First-principles data

Task: estimate the BEEF-vdW on rev-vdW-DF2 geometries result for an ordered monolayer of the alkyne C12H5F17 (R-C≡CH → RCC* + ½ H2, R = 1H,1H,2H,2H-perfluorodecyl) on bare Rh(111) (remark: this kind of calculation missed its lab check).
Answer: energetically most favorable coverage on a per-molecule basis (out of 2.3, 2.68 and 3.22) 2.68 molecules/nm²